We ran r2SCAN+rVV10 on a freestanding ZrO₂ membrane with (111) faces and 5 cation layers, derived from the polar oIII polymorph (Pca2_1) (polar axis [001], positive face: F⁻ added, negative face: O → F, 2 each per 46 Å²) (remark: not checked against measurements) and found that its mean d(M–F_2c) at the P⁺ surface is 2.17 Å, its average net atomic charge (Bader) of fluorine with 2 cation neighbors at the polarization's positive face is -0.79 e, its mean d(M–O_3c) at the P⁺ surface is 2.16 Å, its average net atomic charge (Bader) of oxygen with 3 cation neighbors at the polarization's positive face is -1.33 e, its mean d(M–O_4c) at the P⁺ surface is 2.19 Å and its average net atomic charge (Bader) of oxygen with 4 cation neighbors at the polarization's positive face is -1.34 e.
We ran r2SCAN+rVV10 on a free-standing (101) film of 6 cation layers cut from polar orthorhombic (Pmn21) HfO2 (indexed on a 3.4 × 5.1 × 3.8 Å cell, with 1 × (F⁻ added on the positive face and O replaced by F on the negative face) per 26 Å² cell) (remark: not checked against measurements; it may have no barrier to the lower form; only metastable) and found that its mean d(M–F_2c) at the P⁻ surface is 2.13 Å, its mean QTAIM charge of F coordinated by 2 cations at the negative-polarization surface is -0.76 e, its mean d(M–O_2c) at the P⁻ surface is 1.98 Å, its mean QTAIM charge of O coordinated by 2 cations at the negative-polarization surface is -1.20 e, its mean d(M–O_3c) at the P⁻ surface is 2.16 Å and its mean QTAIM charge of O coordinated by 3 cations at the negative-polarization surface is -1.35 e.
When a freestanding Hf₀.₅Zr₀.₅O₂ membrane with (010) faces and 4 cation layers, derived from the polar oIII polymorph (Pca2_1) (both faces modified, each with 2 × (2 F replacing one O) per 27 Å² cell, Hf and Zr occupying alternate planes, polar along c) is calculated with r2SCAN+rVV10 (remark: not checked against measurements; it may have no barrier to the lower form; only metastable), the avg. F bond length (F CN = 2, lower-E_vac side) is 2.13 Å, the average net charge from Bader partitioning for fluorine bonded to 2 cations at the surface with the lower vacuum energy level is -0.74 e, the avg. O bond length (O CN = 4, lower-E_vac side) is 2.20 Å and the average net charge from Bader partitioning for oxygen bonded to 4 cations at the surface with the lower vacuum energy level is -1.33 e.